Q: What does DFT-r2SCAN give for ZrFe2P2 (zirconium iron phosphide) (space group I4/mmm)?
A: The cell volume per atom is 12.6 Å3/atom.

Task: estimate the r2SCAN+rVV10 result for C12H9ClN2S (space group P-1).
Answer: cell volume per atom 10.7 Å3/atom